{"compound": "amorphous indium gallium oxide with an atomic In:Ga ratio of 1:5", "system": "Ga atom (bonded to 4 O; 2.61 Å from the defect) at interstitial H (charge -1; as a hydroxyl; nearest metals In at 2.5 Å, Ga at 2.6 Å, Ga at 2.6 Å, In at 3.0 Å and Ga at 3.2 Å)", "method": "r²SCAN", "remark": "not checked against measurements; a learned potential made the glass; metals trap two of the electrons, and in HSE06 such forms are almost never as stable as charge +1; without the cell's charged background, about 0.2 eV higher per unit of positive charge; with the core hole its sign may differ", "initial-state chemical shift of the Ga 1s binding energy from its mean in the defect-free film [eV]": 0.20, "Ga 1s BE shift (initial state only, same atom, defective minus pristine) [eV]": 0.16}